Simulation summary

Ni_Ge in argutite (GeO2) (charge -1, spin 1/2, about D2h symmetry, nucleus: Ni with 6 O at 1.88 to 2.00 Å, part of the defect and with the most spin) was studied in PBEsol on HSE06 geometries (remark: transition-metal guests' couplings missed their lab check; the orbital term is left out, and may be large), where its dipolar hyperfine parameter T for ⁶¹Ni (A∥ = A_iso + 2T) equals -69.8 MHz.

Ni_Zr in baddeleyite (ZrO2) (charge -2, spin 1, about C1 symmetry, nucleus: Ni with 5 O at 1.98 to 2.27 Å, part of the defect and with the most spin) was studied in HSE (remark: transition-metal guests' couplings missed their lab check; the orbital term is left out, and may be large), where its dipolar hyperfine parameter T for ⁶¹Ni (A∥ = A_iso + 2T) equals 4.25 MHz.